First-principles data

A neutral Ti antisite on the Te site (TiTe) in TiSbTe in C2/m, #12 (30-atom simulation cell, with respect to the elemental phases) was studied in PBEsol, where its formation energy equals 2.80 eV.
Within PET-MAD-S 1.6 (machine-learned potential), the neutral Ir self-interstitial (Irᵢ) in Y₃IrPdAgIn₃ in P3, #143 (27-atom simulation cell, with respect to the elemental phases) is found to have a formation energy of 1.45 eV.
Within r²SCAN, a neutral Al antisite on the Hf site (AlHf) in Hf₂Ga₂Al in Fdd2, #43 (30-atom simulation cell, with respect to the elemental phases) is found to have a formation energy of 2.36 eV.
Within PET-OMat-S (machine-learned potential), the neutral Te vacancy (VTe) in Y₅SnTe₄ in I4/m, #87 (30-atom simulation cell, with respect to the elemental phases) is found to have a formation energy of 3.39 eV.
Within r2SCAN+rVV10, the neutral As vacancy (VAs) (site 2 of 6) in In₂GaAl₃As₆ in P3m1, #156 (36-atom simulation cell, with respect to the elemental phases) (remark: doubtful: it includes the strain energy of another functional's geometry) is found to have a formation energy of 2.63 eV.
Within rMS-RPBEl, a neutral Al vacancy (site 2 of 2) in Fe2GaAl in Pm-3m (32-atom cell, from the pure elements) (remark: doubtful: it includes the strain energy of another functional's geometry) is found to have a formation energy of 1.06 eV.
Within HSE06, a neutral Pt vacancy in Y2Pt2In3 in C2/m (28-atom cell, from the pure elements) (remark: doubtful: it includes the strain energy of another functional's geometry) is found to have a formation energy of 2.51 eV.
Within r2SCAN+SOC, the neutral Pt self-interstitial (Ptᵢ) in Pt₅B₂ in P1̄, #2 (28-site supercell, μ_B at the B-rich limit) (remark: doubtful: it includes the strain energy of another functional's geometry) is found to have a formation energy of 1.87 eV.
Within PBEsol, the neutral Al vacancy (VAl) (site 2 of 3) in Ga₂Al₃N₄P in R3m, #160 (30-atom simulation cell, with respect to the elemental phases) (remark: doubtful: it relaxed to a cell whose proportions differ from the given one's by over 8%) is found to have a formation energy of 0.27 eV.
Within PBEsol, a neutral Al antisite on the Ga site (AlGa) in GaAlBAs₃ in Imm2, #44 (54-atom simulation cell, with respect to the elemental phases) is found to have a formation energy of -0.19 eV.
Within r²SCAN, a neutral Ge interstitial in CoNi6Ge4 in P3m1 (33-atom cell, from the pure elements) is found to have a formation energy of 0.52 eV.
Within PBEsol, the neutral Ni vacancy (VNi) (site 2 of 2) in MnNi₆Zn in P4/mmm, #123 (32-atom simulation cell, with respect to the elemental phases) is found to have a formation energy of 1.78 eV.